Computed values

HSE06 predicts that cubic CaCdAg₄ (space group No. 216) has a DOS within ~0.2 eV of EF of 0.445 states/eV per atom. r2SCAN gives trigonal Ni₂CuMg₃ (space group No. 164) a DOS within ~0.2 eV of EF of 0.471 states/eV per atom. LDA predicts that VWSi2C4 (space group P3m1) (on the lattice of NbWSi2C4) has a DOS within ~0.2 eV of EF of 0.353 states/eV per atom. PET-OMat-S (machine-learned potential) gives rhombohedral LiNbSO₆ (space group No. 146) a softest optical mode frequency at q = 0 (negative if unstable) of 163.9 1/cm, an average lattice thermal conductivity at 300 K of 4.208 W/m-K, a 300 K lattice thermal conductivity (LTC) transverse to the c axis of 4.218 W/m-K, a c-axis phonon thermal conductivity κph at T = 300 K of 4.188 W/m-K and an orientation-averaged phonon thermal conductivity at 300 K for isotopically pure material of 4.213 W/m-K. r2SCAN predicts that In2B5Sb7 (space group R3m) has an atomic volume of 22 A^3/atom. r²SCAN+rVV10 predicts that orthorhombic Co₂Al₂SiGe (space group No. 74) has a DOS within ~0.4 eV of EF of 0.338 states/eV per atom, a spin polarization near the Fermi level of 26.28 % and a maximum local spin moment of 0.611 Bohr magnetons. PBEsol gives monoclinic SnSiGe₅C (space group No. 6) an E_form of 0.3 eV atom⁻¹. HSE06 gives trigonal Zn₄SSe₃ (space group No. 156) (under 4.5 GPa pressure) a calculated band gap of 2.7 eV. r2SCAN gives monoclinic Ga₂Al₂As₃Sb (space group No. 5) (under biaxial strain of -3% in the (001) plane) a softest optical mode frequency at q = 0 (negative if unstable) of 77.07 1/cm. HSE12s predicts that layered LiMoO2 (space group R-3m) (at 6 GPa) has a softest optical mode frequency at q = 0 (negative if unstable) of 291.1 1/cm. LDA gives Zn3S2Te (space group I-4m2) a softest optical mode frequency at q = 0 (negative if unstable) of 54.43 1/cm. r2SCAN predicts that NiPt2Te6 (space group R-3) has an atomic volume of 25 A^3/atom.